KPtAs [P213, No. 198] | r²SCAN | net spin moment 0.00 μB per atom
ZnHfN2 [P3m1] | the study of doping limits (r²SCAN, against HSE06's band edges) | n-type doping limit (E_CBM − EF) 1.10 eV | p-type doping limit above the VBM 1.19 eV | larger of the n-type and p-type doping limits 1.19 eV
Cr4Ni15Ga [I4/m, No. 87], (312) facet, slab: large | r²SCAN | DFT-r2SCAN H2O adsorption energy -0.82 eV | DFT-r2SCAN NH3 adsorption energy -1.25 eV | r²SCAN relative adsorption energy ΔΔE_ads(H2O − NH3) 0.426 eV
Mg2Ge3O8 [C2/m, No. 12] | r²SCAN | net spin moment 0.00 μB per atom
beta′-molybdenum trioxide | r²SCAN+U | bulk modulus B0 35 GPa
YTa3N6 [Pnma] | LDA | modulus of rigidity 119 GPa | Young's modulus of elasticity 304 GPa
Y2AsO [R-3m, No. 166] | r²SCAN | mass per unit volume 5.90 g/cm3 | energy relative to competing phases 279 meV atom⁻¹ | crystal binding energy relative to isolated atoms 5.73 eV per atom | N(EF) 0.36 per eV per atom
SrCo4O8 [R-3m] | r²SCAN | modulus of rigidity 55 GPa | Young's modulus of elasticity 141 GPa
Ca2Pt2Sn3 [Cmcm, No. 63] | r²SCAN+rVV10 | enthalpy of formation -0.73 eV per atom
Hf3Ti2Ge3 [P63/mcm, No. 193], (0001) facet | RPBE | RPBE adsorption energy of CO -2.011 eV
HfRhGe [Pnma] | r²SCAN | theoretical band gap 0.00 eV
zircon-type tantalum borate | r²SCAN | degree of elongation of the equilibrium particle shape 1 | flatness of the equilibrium crystal shape 1.58 | average surface energy of the equilibrium crystal shape 1.051 J/m^2 | 5 nm particle formation energy -2.848 eV per atom | equilibrium crystal shape (ECS) sphericity Ψ 0.84
Tl2Ba2CaCu2O8 [I4/mmm] | r²SCAN | mass per unit volume 7.07 g/cm3 | energy relative to competing phases 29 meV atom⁻¹ | crystal binding energy relative to isolated atoms 4.40 eV per atom | N(EF) 0.08 per eV per atom; vs experiment: density 7.46 g/cm³ (2212, theoretical density of ideal crystal)
SrGa2Te4 [Cccm], (011) surface | r²SCAN | VBM depth below vacuum 5.71 eV
Ca3Mo2O7 [Cmc21] | r²SCAN, with PBEsol+U's ε∞ | static εr 18.6
Sr3Y(BO3)3 [R-3] | r²SCAN | depth of the in-gap state of the self-trapped hole 2.35 eV | self-trapping energy EST of a hole 0.979 eV